When PtCu₆ [#166] is calculated with r²SCAN+rVV10, the calculated band gap is 0.00 eV.